Simulation summary

r2SCAN+rVV10 on rescaled r2SCAN geometries run on hexagonal TaN [P6̄2m], V_N–Ar complex, Ar with 5 Ta and 4 N neighbors (remark: not checked against measurements; the small cell strains the interstitial, raising its energy) finished: binding energy of interstitial argon to the vacancy excluding ZPE (positive for attraction) = 2.14 eV, Ar–vacancy binding energy (relative to interstitial Ar, positive for attraction, with r2SCAN ZPE correction) = 2.16 eV